DFT results

crystal	space group	system	theory	remark	total magnetic moment per atom [μB per atom]
monoclinic BaCuSnF<sub>6</sub>	C2	-	DFT-r2SCAN	-	0.11
D019 Fe<sub>3</sub>Ga	-	under biaxial strain of -1.5% in the (0001) plane	GAM	-	1.90
orthorhombic Zr<sub>2</sub>CrMnCo<sub>2</sub>	Cmcm	-	DFT-HSE06	doubtful: it relaxed to a cell whose proportions differ from the given one's by over 8%	1.51
trigonal Re<sub>2</sub>Sn<sub>2</sub>S<sub>7</sub>Se	P3m1	-	rVV10	-	0.14